When Hf(OEt)4 adsorbed on α-cristobalite SiO2(101) with 4.9 single silanols per nm² (coverage 0.61 per nm², reacted: HfC8H21O4 (with H from the surface, on O)) is calculated with rev-vdW-DF2//r²SCAN+rVV10 (remark: the same calculation in r2SCAN+rVV10 missed its lab check; counts from the monomer, though the vapour can be largely dimers; other products may be lower), the reactive adsorption energy from the gas (negative if exothermic) is -1.92 eV.
When HCl/Si(111)-(2×2) adatom/rest-atom reconstruction (bare) (coverage 0.65 per nm², reacted: split into Cl (on Si) and H (on Si), 1 Cl-H bond opened) is calculated with HSE06-D3//r²SCAN+rVV10 (remark: the same calculation in r2SCAN+rVV10 missed its lab check; other products may be lower), the reactive adsorption energy from the gas (negative if exothermic) is -2.72 eV.
We ran RPBE-D3//r²SCAN+rVV10 on acetylacetone (enol) adsorbed on hydroxylated monoclinic HfO2(001), with 7.6 bridging OH per nm² (coverage 0.95 per nm², reacted: split into C5H7O2 (on Hf) and H (on O), 1 O-H bond opened) (remark: not checked against measurements; other products may be lower) and found that its reactive adsorption energy from the gas (negative if exothermic) is -1.02 eV.